Computed values

crystal  system  theory  remark  potential energy change ΔV at 25.1 fs along the trajectory [eV]  potential energy change ΔV at 28.5 fs along the trajectory [eV]  potential energy change ΔV at 50.1 fs along the trajectory [eV]  potential energy change ΔV at 87 fs along the trajectory [eV]  potential energy change ΔV at 128.5 fs along the trajectory [eV]  potential energy change ΔV at 167.9 fs along the trajectory [eV]
p(2×2)-reconstructed clean Si(100) with buckled dimers  one impact of a neutral 25 eV Ne atom, incident along the normal, on a line that passes 1.79 Å from Si at the top and 0.84 Å from Si 1.4 Å below the top, slab at 0 K, depths below the host's highest atom, negative above it  r2SCAN molecular dynamics  one trajectory, not a mean  8.48  7.82  9.32  16.10  16.72  13.44